1. Cu1 In1 Se4 Zn2 [I-42m, no. 121], temperature: 600, bands: hse06, doping: 21: Boltzmann transport at a constant relaxation time (r2SCAN's bands fitted to HSE06's, with spin-orbit coupling) p-type PF_max (600 K, τ = 10 fs) 35.8 μW/(cm K²), (S²σ)_max for hole doping along the highest-PF axis (CRTA, τ = 10 fs, T = 600 K) 36.7 μW/(cm K²), p-type PF_best/PF_worst at 600 K and the optimal doping for the best axis 1.1